{"compound": "Y2SeH4", "space_group": "R-3m, no. 166", "method": "r2SCAN+D3(BJ)", "hole effective mass (harmonic mean over directions) [mₑ]": 0.146}
{"compound": "Na3Ba3AsSb2", "space_group": "P-62m, no. 189", "method": "LDA", "hole effective mass (harmonic mean over directions) [mₑ]": 0.215}